Simulation summary

O vacancy with 2 N in place of 2 O beside it near the interface of amorphous Al2O3 on bixbyite In2O3(001), site in bixbyite In₂O₃, depth 0.0 Å, origin at interface 1; HISS (remark: one site in one model; one charge is only metastable; the defect moves or rebonds away from this site; includes a wider rearrangement of the stack; the same calculation in HSE06 missed its lab check); transition level above valence band of bixbyite In2O3 (+3/0) 3.57 eV; transition level above valence band of bixbyite In2O3 (+2/+1) 4.70 eV